Computed values

* (101) surface of α-cristobalite SiO₂ with 4.9 Q³ silanols per nm², reaction O-AlMeCl* + N2O → O-AlCl(OMe)* + N2 (oxidant's insertion; following O-H* + AlMe2Cl → O-AlMeCl* + CH4; the grafted Al is bonded to one O and one OH of the surface), in-plane supercell area of 1.63 nm²: r2SCAN+rVV10 (remark: not checked against measurements) intrinsic activation energy (adsorbed state to transition state) 1.73 eV, ΔE‡ relative to separated reactants 1.42 eV, reverse barrier height measured from the adsorbed product state 4.92 eV, overall kinetic barrier (largest E_later − E_earlier over all pairs of states, counting desorption) 1.73 eV